Simulation summary

With DFT (r2SCAN), we obtain for M'-yttrium tantalate (-2% isotropic strain within the (100) plane) a ΔE vs. the undeformed cell of 9.087 meV per atom and an average in-plane stress (σxx + σyy)/2 (tensile > 0) of -6.105 GPa.
With DFT (PBEsol), we obtain for Ta2Ir (I4/mmm) (fixed Zr2Ir cell) a minimum optical phonon frequency ω_min at the Γ point (imaginary modes negative) of 54.11 cm-1.
Calculations on anti-Ruddlesden–Popper Ca4As2O (fixed Ca4P2O cell) with mTASK yield a computed energy gap of 2.43 eV.
Calculations on Hf4AlAsN2 (P-6m2) with MS-B86bl yield a D(E) averaged from about 0.2 eV below to about 0.2 eV above EF of 0.318 states/eV per atom.
Calculations on NaGaGe (P6_3/mmc) (fixed NaGaSi cell) with hybrid DFT (HSE06) yield a mean NN distance of 2.696 Å and a Ge-site bond length averaged over the 3 nearest neighbours of 2.374 Å.
Calculations on LiGaS2 (lithium gallium sulfide) (I-42d) with PET-OMat-S+D3(BJ) (machine-learned potential) yield a bulk modulus B of 49 GPa.
With DFT (r2SCAN), we obtain for EuAgSeF (P4/nmm) a minimum optical phonon frequency ω_min at the Γ point (imaginary modes negative) of 41.35 cm-1.
Calculations on LaAlS2 (P2_1/m) with DFT (r2SCAN) yield an average volume per atom of 21.7 Å3/atom.
Calculations on FrK3I4 (Cmmm) with PET-MAD-S 1.6 (machine-learned potential) yield a GH of 5.61 GPa, an isotropic Young's modulus in the Voigt–Reuss–Hill (VRH) scheme of 14.27 GPa, a Poisson's ratio νH in the Hill approximation of 0.273, an aggregate compressional wave velocity VP of 2.248 km/s, a vt (polycrystal) of 1.257 km/s and a ΘD (elastic) of 113.4 K.
With DFT (r2SCAN), we obtain for PtPd (I4_1/amd) a resistivity–mean free path product in the basal plane of 4.711 10⁻¹⁶ Ω m² and a c-axis resistivity scaling figure of merit (ρ0λ) of 5.681 10⁻¹⁶ Ω m².
With DFT (PBEsol), we obtain for Ga (gallium) (R-3m) (3 GPa) a minimum optical phonon frequency ω_min at the Γ point (imaginary modes negative) of 17.85 cm-1.
Calculations on InScO3 (Imma) (on the lattice of YScO3) with DFT (r2SCAN) (remark: without LO-TO splitting) yield an ω_max(Γ) of 656 cm-1.